A neutral N-site vacancy (site 2 of 3) in ordered W0.8Mo0.2N (space group P-6m2, hexagonal) (40-atom simulation cell) was studied in GGA-PBEsol, where its density of states within about 0.4 eV of the Fermi level equals 0.463 states/eV per atom.

NaMnSb(100) surface (space group P4/nmm, tetragonal) (slab thickness = 4.3 Å) was studied in GGA-PBEsol (remark: not the ground state), where its density of states within about 0.2 eV of the Fermi level equals 0.637 states/eV per atom, its spin polarisation near the Fermi level equals 12.55 % and its largest spin moment on one atom equals 3.462 μB.